DFT results

CoBeP (cobalt beryllium phosphide) in F-43m; r²SCAN; calculated energy gap: 0.00 eV
Cu3Sb4O6F6 in I23; PBE; volume: 14.8 Å^3/atom
CrCoGe in P63/mmc; PBE; largest atom-resolved magnetic moment: 2.39 μB; saturation magnetization: 0.00 T; absolute value of the spin polarization at EF: 0.0 %; E(lowest non-FM order) − E(FM): -142 meV per magnetic atom
Na2CuCoF6 in P21/c; r²SCAN; largest atom-resolved magnetic moment: 2.58 μB; saturation magnetization: 0.00 T; E(lowest non-FM order) − E(FM): -15 meV per magnetic atom
SmRu2Si2 in I4/mmm; PBE (remark: 4f moments left out); magnetic moment per atom: 0.00 μB/atom
CsBaNpZrO6 in P4/nmm; HSE06; calculated energy gap: 2.91 eV
CaGa4N4 (calcium gallium nitride) in P-3m1; r2SCANh; ΔHf: -0.67 eV atom⁻¹
Cr3S2Cl2 in P-1; r2SCAN+rVV10; magnetic moment per atom: 0.00 μB/atom